First-principles data

| crystal | space group | case | method | remark | result |
|---|---|---|---|---|---|
| FeCoPd | I4mm | - | DFT (PBEsol) | - | volume 12.4 Å³/atom |
| ordered Ta$_{0.5}$Nb$_{0.5}$C | P-6m2 | - | DFT (PBEsol) | - | volume 11.3 Å³/atom |
| TiHf$_3$NbC$_5$ | Cm | neutral missing C atom (VC) (site 4 of 5), simulation box of 30 atoms | optB88-vdW | - | density of states within about 0.4 eV of the Fermi level 0.246 states/eV per atom |
| HfSSe | P2/m | - | r²SCAN+D3(BJ) | - | mean spacing of the layers 6.070 Å |
| Ti3Al2N5 | C2/m | - | DFT-LDA | - | density of states within about 0.4 eV of the Fermi level 0.326 states/eV per atom |
| tetragonal LiCoO2 (lithium cobalt oxide) | P4/mmm | (110) surface, 4.2 Å thick film | DFT (PBE) | - | theoretical band gap 0.00 eV |
| Ta4Nb4C5P3 | Cm | - | rev-vdW-DF2 | - | theoretical band gap 0.00 eV |
| MgInAlO$_4$ | Imma | Hg-for-In substitution (HgIn), 1 out of 4 | DFT (PBEsol) | doubtful: the moment doesn't fit the electron count, so bands are partly filled on this k-mesh | net spin moment of the cell 0.875 μB; largest spin moment on one atom 0.157 μB |
| NaLiHg | P-6m2 | Ag-for-Li substitution (AgLi), 1 out of 12 | DFT (PBE) | - | lattice constant a 4.982 Å; lattice constant c 3.334 Å; mean distance from the doped site to its 3 nearest neighbours 2.937 Å; change in volume per atom -0.231 % |
| Ga$_3$Al$_2$As$_4$P | Cm | - | DFT (PBE) | - | formation energy -0.44 eV/atom |
| ordered Ta$_{0.5}$Nb$_{0.5}$Al$_3$ | C2/m | - | WC | - | density of states within about 0.4 eV of the Fermi level 0.167 states/eV per atom |
| LiH | Fm-3m | - | B3LYP | - | theoretical band gap 4.77 eV |
| Ta4Nb2O15 | Cm | - | DFT (PBEsol) | - | theoretical band gap 2.78 eV |
| YGa$_2$ | P6/mmm | Al-for-Ga substitution (AlGa), 1 out of 16 | DFT (r2SCAN) | - | density of states within about 0.4 eV of the Fermi level 0.421 states/eV per atom |
| MgCdZnO$_3$ | P3m1 | neutral missing Cd atom (VCd), simulation box of 24 atoms | DFT (PBE) | - | theoretical widest gap near the Fermi level 1.262 eV; theoretical gap between filled and empty levels 0.000 eV |
| ordered Zr$_{0.5}$Ti$_{0.5}$S$_2$ | P-3m1 | neutral missing S atom (VS) (next to 3 Zr), 24-atom supercell, elemental reference states | PBE+rVV10L | doubtful: it includes the strain energy of another functional's geometry | formation energy 3.24 eV |